{"formula": "Mn2CoBa3O9", "sg": "C2/m", "xc": "HSE06 hybrid DFT", "calculated minimum direct band gap [eV]": 2.87}
{"formula": "PuScCdO6", "sg": "P-31c", "xc": "HSE06 hybrid DFT", "calculated minimum direct band gap [eV]": 2.86}